Within PBEsol, a 3-atom Mg cluster on α-cristobalite SiO2(101) with 2.4 OSiMe3 and 2.4 OH per nm² (unreacted with the surface) (remark: the same calculation in r2SCAN+rVV10 missed its lab check; may include a change of the surface itself; an atom lies within the surface; the flat form isn't level) is found to have an energy of the heaped or upright form relative to the flat-lying form of -0.21 eV.